crystal	space group	theory	remark	calculated smallest direct gap [eV]
Pr3Al3V2O12	Ia-3d, No. 230	HSE06 hybrid DFT	4f levels left out	3.17